DFT results

r2SCAN+rVV10 run on Cs2Ge2O3 (I213) finished: calculated density = 4.92 g/cm³, energy relative to competing phases = 56 meV per atom, cohesive energy = 4.22 eV atom⁻¹
DFT (r2SCAN) run on KNaRu4As4 (P4/mmm) finished: calculated density = 6.47 g/cm³, energy relative to competing phases = -7 meV per atom, cohesive energy = 4.33 eV atom⁻¹, total density of states (TDOS) at EF = 0.28 per eV per atom
r2SCAN+U run on monoclinic O2V (P21/c) finished: calculated density = 4.64 g/cm³, energy relative to competing phases = -9 meV per atom [measured: density = 4.65 g/cm³ (monoclinic, X-ray density)]
DFT (r2SCAN) run on HgMo3Se3 (P63/m) finished: calculated density = 6.84 g/cm³, energy relative to competing phases = 76 meV per atom, cohesive energy = 3.97 eV atom⁻¹
DFT (r2SCAN) run on Sr3PtPb (Pnma) finished: calculated density = 6.00 g/cm³, energy relative to competing phases = 42 meV per atom, cohesive energy = 3.53 eV atom⁻¹, total density of states (TDOS) at EF = 0.04 per eV per atom
DFT (r2SCAN) run on CrS3U (Pnma) finished: calculated density = 6.48 g/cm³, energy relative to competing phases = -16 meV per atom, cohesive energy = 5.07 eV atom⁻¹, total density of states (TDOS) at EF = 0.61 per eV per atom [measured: density = 6.5 g/cm³ (ScYS3 type, single crystal, directly measured, not X-ray density)]
DFT (r2SCAN) run on BaCdOS (Pnma) finished: calculated density = 5.06 g/cm³, energy relative to competing phases = 26 meV per atom, cohesive energy = 4.09 eV atom⁻¹
DFT (PBE) run on perovskite-type BRh3Y finished: calculated density = 9.15 g/cm³, energy relative to competing phases = -51 meV per atom, cohesive energy = 6.30 eV atom⁻¹, total density of states (TDOS) at EF = 0.81 per eV per atom